{"compound": "GaAlS3", "space_group": "Cc", "method": "derived from HSE06, and from the study of self-trapping (r2SCAN, with the carrier's self-interaction removed), with any spin-orbit correction", "computed separation of the self-trapped hole level from the CBM (any SOC correction included in the gap) [eV]": 2.64}